Calculated properties

| Compound | Symmetry | System | Method | Remark | Principal ⁸⁹Y hyperfine value (smallest in size) [MHz] | Principal ⁸⁹Y hyperfine value (middle in size) [MHz] | Principal ⁸⁹Y hyperfine value (largest in size) [MHz] |
|---|---|---|---|---|---|---|---|
| HfZrO4 | Pc | Y on Hf's site next to interstitial H, polar orthorhombic phase, Hf and Zr in alternate (001) planes, charge +1, spin 1/2, about C1 symmetry, nucleus: Y with 8 O at 2.14 to 3.06 Å and 1 H at 2.74 Å, part of the defect, 2.38 Å from the atom with the most spin | DFT-HSE06 | the isotropic part lacks core polarization | -0.21 | 1.51 | 1.58 |